Crystal  Case  Theory  Remark  Result
adsorbed CH2CCH on Mo(321)  -  rev-vdW-DF2  this method missed its lab check  reaction energy of formation from gaseous CH4 and gaseous H2 1.66 eV
cyclo[CH(O)CHCHCHCH](ads) on Ru(0001)  -  rev-vdW-DF2  this method missed its lab check  formation energy referenced to gas-phase H2O, CH4 and H2 4.41 eV
cyclo[CCCH2CHCHCCH2CH](ads) on Rh(111)  -  RPBE//rev-vdW-DF2  the same calculation in rev-vdW-DF2 missed its lab check  reaction energy of formation from gaseous CH4 and gaseous H2 10.68 eV
oxygen interstitial in low-density a-InGaZnO4 with a density of 4.75 g cm⁻³  at a site where it rests at charge 0 as a peroxide ion, with O bonded to Ga at 1.84 Å, and O bonded to Zn at 1.90 Å, In at 2.18 Å, Fermi level at the conduction band minimum, against ½O2  r²SCAN  a learned potential made the glass; not checked against measurements, and a related check on crystals missed; one site in one model  energy of formation for charge state 0 0.64 eV; energy of formation for charge state -2 -1.03 eV